Computed values

Within DD-r2SCANH, C₂₆H₂₆S₂ (space group P-1, #2) (at 1 GPa) is found to have a calculated bandgap of 3.90 eV.
Within DFT (LDA), K₂AlF₆ (space group P-3m1, #164) (at 15 GPa) is found to have a calculated bandgap of 0.00 eV.
Sr₄Ag₃Ga (space group Pmm2, #25) (on the lattice of Sr4Zn3Ga) was studied in DFT (LDA), where its calculated bandgap equals 0.00 eV.
FeIr₂Co (space group Pmmn, #59) (-1% biaxial strain in the (001) plane) was studied in MS-B86bl, where its calculated bandgap equals 0.00 eV.
RuMoS4Cl (space group P4/nmm) was studied in r2SCAN+rVV10, where its calculated bandgap equals 0.00 eV.
Zr₃Ru₂Pt (space group P4/mmm, #123) was studied in vdW-DF3-opt2, where its calculated bandgap equals 0.00 eV.
Within sX-LDA, Th4N2Sb2SO (space group C222) (on the lattice of Th4N2Bi2SO) is found to have a calculated bandgap of 0.50 eV.
Within PBEsol+SOC, H₄MnO₂F₂ (space group C2/m, #12) is found to have a calculated bandgap of 2.00 eV.
Ba₄YAsO₈ (space group Cmmm, #65) was studied in DFT-r2SCAN, where its calculated bandgap equals 3.67 eV.
Al₇PAs₆ (space group R3m, #160) was studied in DFT-r2SCAN, where its calculated bandgap equals 1.75 eV.
Mn₂Li₅Ga (space group Pbam, #55) (on the lattice of Mn2Ag5Ga) was studied in DFT-HSE06, where its calculated bandgap equals 0.00 eV.
La₂MnCo₃P₄ (space group P-4m2, #115) (on the lattice of La2MnIr3P4) was studied in PBEsol+DMFT, where its calculated bandgap equals 0.00 eV.
Within HSE06+D3(BJ), C₁₆H₈Se₃ (space group P2₁2₁2₁, #19) (on the lattice of C16H8S3) is found to have a calculated bandgap of 3.20 eV.
Within PBEsol+DMFT, MnPtCo₃Ni₃ (space group Amm2, #38) (+0.5% biaxial strain in the (010) plane) is found to have a calculated bandgap of 0.00 eV.
Ti₂W₂CoPt₃Si₈ (space group C2/m, #12) (at 4 GPa) was studied in DFT-PBEsol, where its calculated bandgap equals 0.00 eV.
ordered Cd₀.₅Hg₀.₅SnSe₂ (space group P2/m, #10) was studied in DFT-HSE06, where its calculated bandgap equals 0.00 eV.